Computed values

Crystal; Case; Theory; Remark; Result
surface-hydroxylated m-HfO2(-111) (2.3 OH_t and 2.3 OH_br per nm²); "surface O atom (bonded to H and Hf, and to Ga of the adsorbate; donating an H bond to O; level with the adsorbate-free surface's top heavy atom) beside intact adsorbed GaCl3, coverage 0.76 per nm²"; r²SCAN on r²SCAN+rVV10 geometries; -; "Bader atomic charge q(O) in the electronic ground state -1.33 e; Q_Bader of O (final state, incl. core-hole charge) -0.86 e"
(0001)-oriented GaN with NH2 (θ = 0.75) and NH3 (θ = 0.25) on separate top Ga atoms, after Br-for-NH2 substitution at an areal density of 1.0 × 10¹⁴ cm⁻²; 1.05 nm² cell; r²SCAN+rVV10; "from a provisional projection; the polar slab has an unscreened field"; "ICOHP(Br-Ga), mean for added Br bonded to 1 Ga -4.55 eV; mean Br-Ga bond order (ICOBI) for added Br bonded to 1 Ga 0.63"